Simulation summary

4H-copper, (10$\bar{1}$0) surface, slab thickness = 6.7 Å | EAM (force field) | E$_{surf}$: 1.58 J/m2; vs observed: Cu (phase not stated): mean surface energy = 1.72 J/m² (at the melting point)
copper monoxide (space group P4$_2$/mmc, tetragonal), (101) surface, slab thickness = 7.7 Å | r²SCAN (remark: doubtful: it includes the strain energy of another functional's geometry) | E$_{surf}$: 0.86 J/m2